Computed values

| Formula | Symmetry | Functional | Remark | me* [m₀] |
|---|---|---|---|---|
| AsCO3 | R-3m, #166 | MS-B86bl | - | 0.31 |
| CsTaOBrCl3 | P1 | r²SCAN | doubtful | 2.75 |
| Al2SiTe | I-42d, #122 | LDA | doubtful | 0.33 |
| Ga6In2SSe7 | P3m1, #156 | r²SCAN-L | - | 0.17 |
| AgCuN2O2Si2 | Pm, #6 | TASK | - | 0.43 |
| BiLi2SbTe4 | P2/m, #10 | r²SCAN | - | 0.19 |
| La2NaS6Ta | R3, #146 | r²SCAN | doubtful | 1.82 |
| LiTaPtCd | F-43m | LDA | - | 2.22 |
| CsCuMgSe2 | Cmme, #67 | MS-B86bl | doubtful | 0.44 |
| Na2HgSnSe2S2 | C2 | N12 | - | 0.26 |
| Ag3AlGa2S6 | P31m, #157 | r²SCAN | - | 0.37 |
| MgGeN2 | R-3m | mBJ | - | 0.45 |
| O4SbY | Cmmm, #65 | LDA | - | 0.33 |
| Al5AsPSb3 | Imm2, #44 | N12 | - | 0.28 |
| Hf2ZrRu3Fe3Si3 | Imm2 | GGA-PBEsol | doubtful: the gap is so narrow that the bands may be inverted | 0.48 |
| Na2SScSe3Y | Pm, #6 | r²SCAN+D3(BJ) | doubtful | 0.66 |
| Cd2SeSn2Te3 | Pm, #6 | r²SCAN | doubtful | 0.15 |
| gallium orthotantalate | Cmmm, #65 | r²SCAN | - | 0.66 |
| BaO7SrV2 | C2, #5 | GGA-PBEsol | doubtful | 2.47 |
| lithium zinc arsenide | P4/nmm, #129 | r²SCAN+rVV10 | doubtful | 0.44 |
| InGa3Te2Se2 | R3m | HSE06+D3(BJ) | - | 0.12 |
| ordered In0.8Al0.2P | I-4m2, #119 | r²SCAN | - | 0.11 |
| In3Ga3S3TeSe2 | P31m | r²SCAN+D3(BJ) | - | 0.18 |
| La4S2Se3Te | Pm, #6 | HSE06+D3(BJ) | - | 0.61 |
| Cs3FO4Se | P-43m, #215 | mBJ | - | 0.95 |
| Ba2GaO6Ta | Fm-3m, #225 | r²SCAN+rVV10 | doubtful | 1.21 |
| InRbS2 | R-3m, #166 | AM05 | - | 0.21 |
| CaClLiSe | R3m, #160 | HSE | - | 0.41 |
| Al4As3GaSb2 | R3m, #160 | r²SCAN | - | 0.12 |
| Al2BaBi2O7 | R32, #155 | GGA-PBEsol | - | 0.86 |
| BaSrBiAsO6 | R3 | LDA | - | 0.37 |
| RbMgAuSe2 | Cmme | GGA-PBEsol | - | 0.32 |